DFT results

crystal  symmetry  method  remark  result
Ca3SnF2  Cmcm  r²SCAN  -  elastic constant (C44) 31.6 GPa; elastic constant (C55) 38.5 GPa; elastic constant (C66) 25.4 GPa
orthorhombic Zn<sub>3</sub>Pt<sub>2</sub>RhZrY<sub>2</sub>  #38  r²SCAN  -  reflectance (450 nm) 48 %; reflectance (550 nm) 51 %; reflectance (633 nm) 55 %; reflectance (650 nm) 56 %
BaSrNi4Ge2  P-6m2  r²SCAN  metallic, and in good metals electrons carry most of the heat  bulk over shear modulus 2.44; longitudinal sound speed 4.36 km/s; transverse sound speed 2.24 km/s; mean sound speed 2.51 km/s; Debye temperature 276 K; minimum lattice thermal conductivity 0.67 W/(m K)
hexagonal Pd<sub>3</sub>Sc<sub>5</sub>  #193  r²SCAN  -  unscreened plasma energy of free electrons 2.42 eV; least unscreened plasma energy over polarisations 2.18 eV; lowest plasmon 10.34 eV; plasmonic quality −ε1/ε2 at 633 nm 0.39; sunlight absorbed by an opaque piece 42 %; daylight through a 10 nm film 33 %
RbNpSeS  R3m  r²SCAN+rVV10  -  energy of formation -1.84 eV/atom
Hf2ZnC  R-3m  r²SCAN  -  quadrupole coupling size (Zn) 27.6 MHz; highest NQR line (Zn) 8.29 MHz; field gradient Vzz (C) 0.18 ×10²¹ V/m²; field gradient's asymmetry (C) 0.00
FeRh4  C2/m  r²SCAN  -  nearest neighbours (Rh–Rh) 2.62 Å; nearest neighbours (Fe–Rh) 2.63 Å
triclinic C<sub>6</sub>H<sub>5</sub>IN<sub>2</sub>O<sub>2</sub>  #2  r²SCAN+rVV10  -  field gradient Vzz (I) 109 ×10²¹ V/m²; field gradient's asymmetry (I) 0.12; quadrupole coupling size (I) 1805 MHz; highest NQR line (I) 540 MHz
monoclinic Hg<sub>2</sub>MgBr<sub>6</sub>  #12  r²SCAN+rVV10  -  mean Bader charge (Mg) 1.71 e; mean Bader charge (Hg) 0.72 e; mean Bader charge (Br) -0.53 e
orthorhombic SnMo<sub>2</sub>Ti  #40  r²SCAN  -  states at the Fermi level 0.40 per eV per atom
cubic SrF<sub>2</sub>  #225  HSE  -  computed band gap 9.02 eV
K2Hg3Ge2Se8  Aea2  r²SCAN+rVV10  -  distance to the next valence band 0.04 eV